Computed values

Crystal; Symmetry; System; Method; Result
CuFeSb; R-3m; Pd substituting for Cu (6-fold site), 1 in 8; HSE; "near-Fermi-level density of states (DOS, window half-width ≈ 0.4 eV) 0.318 states/eV per atom; spin polarization near the Fermi level -6.24 %; net μ_spin per cell 21.84 Bohr magnetons; highest spin moment of any atom 2.917 Bohr magnetons"
MgHfIr2; P4/mmm; Zn substituting for Mg, 1 in 8; BEEF-vdW; computed E_LUMO − E_HOMO 0.000 eV